Crystal  Space group  System  Method  Remark  Highest-frequency Γ mode without LO–TO splitting [cm-1]
hexagonal Ti2CSb  No. 194  -  DFT (r2SCAN)  without LO-TO splitting  586
tetragonal ZnHg2Cd2S5  No. 119  (001)-plane biaxial strain: -1%  hybrid DFT (HSE06)  without LO-TO splitting  304
CaO2  Immm  -1.5% biaxial strain in the (100) plane  DFT (r2SCAN)  without LO-TO splitting  899
Mg3V2O8  Cmce  +1.5% biaxial strain in the (100) plane, other dimensions held  DFT (PBEsol)  without LO-TO splitting  900
hexagonal CuCeGe  No. 194  (0001)-plane biaxial strain: +1.6%  PET-OMat-S (machine-learned potential)  without LO-TO splitting  210
orthorhombic PtIrRuV  No. 47  fixed VFeIrPt cell  MACE-MPA-0 (machine-learned potential)  without LO-TO splitting  229
tetragonal In2Au  No. 140  -  DFT (r2SCAN)  without LO-TO splitting  145
hexagonal Cu2BaSi  No. 194  -  PET-MAD-S 1.6 (machine-learned potential)  without LO-TO splitting  321
PbTiF6  Fm-3m  on the lattice of CaTiF6  DFT (LDA)  without LO-TO splitting  758
tetragonal Sn4GeTe5  No. 79  sheared by +3.38% between the [100] and [001] axes  PET-OMat-S (machine-learned potential)  doubtful: the cells may differ in a second way, such as a distortion that only some of them made, so their differences needn't come from the stated change; without LO-TO splitting  132
SnSi3  P-4m2  at 0.5 GPa  PBEsol+SOC  without LO-TO splitting  457
tetragonal RuCoSrGe2  No. 119  -  MACE-MPA-0 (machine-learned potential)  without LO-TO splitting  257
monoclinic InAsS  No. 11  uniaxial [100] strain of +1.6%  DFT (r2SCAN)  without LO-TO splitting  296
orthorhombic SiTe2  No. 72  (001)-plane biaxial strain: +0.75%  rVV10  without LO-TO splitting  381
orthorhombic Nb5V  No. 65  at p = 7.5 GPa  MACE-MPA-0 (machine-learned potential)  without LO-TO splitting  238
H2Cd2O3  P-3m1  -  vdW-DF-cx  without LO-TO splitting  3546
rhombohedral In5As2Sb3  No. 160  -  BEEF-vdW  without LO-TO splitting  192
CuZn2Ga  P4/mmm  -  PET-MAD-S 1.6 (machine-learned potential)  without LO-TO splitting  236
MgCdSSe  Pmm2  +1.6% biaxial strain in the (010) plane  DFT (r2SCAN)  without LO-TO splitting  316
hexagonal TiBaAs2  No. 194  (0001)-plane biaxial strain: +1.2%  DFT (PBEsol)  without LO-TO splitting  247
hexagonal Zr2Hf3Sc  No. 189  -  DFT (PBEsol)  without LO-TO splitting  218
Hf2ZrRh  P4/mmm  +1.6% uniaxial strain along [110], other dimensions held  SG4  without LO-TO splitting  184
orthorhombic Nb2CaBaB8  No. 71  -  PET-OMat-S (machine-learned potential)  without LO-TO splitting  756
Zr4ZnInN2  P-6m2  -  SevenNet-0 (machine-learned potential)  without LO-TO splitting  443